DFT results

r2SCAN+D3(BJ) gives ZrTiSe$_2$Te$_2$ (P3m1, No. 156) a DOS near E$_F$ (about ±0.4 eV) of 0.340 states/eV per atom. DFT-HSE06 gives a neutral Ca interstitial in Ca2Pt4Zn3Ga (P-4m2) (30-atom cell) a DOS near E$_F$ (about ±0.4 eV) of 0.275 states/eV per atom. OFR2 gives AgCuAuI$_4$ (C2, No. 5) a DOS near E$_F$ (about ±0.4 eV) of 0.752 states/eV per atom. DFT-HSE06 predicts that a neutral H interstitial in Ti4Co7Ge6 (Im-3m) (34-atom cell) (remark: doubtful: the average over energy may be far from the value at the Fermi level itself, and can even change the other way) has a DOS near E$_F$ (about ±0.4 eV) of 0.604 states/eV per atom.